DFT results

DFT-r2SCAN run on CaYAgAl in F-43m, (110) slab, 10.2 Å thick layer finished: work function Φ = 3.26 eV
r2SCAN+SOC run on TiNbSb in P4/nmm, (100) slab, 8.8 Å thick layer finished: work function Φ = 3.76 eV
BLYP run on Zr2InAl in I-4m2, (100) slab, 8.3 Å thick layer finished: work function Φ = 3.42 eV
DFT-PBEsol run on Hf2ZrVN4 in R3m, (11-20) slab, 4.7 Å thick layer finished: work function Φ = 3.46 eV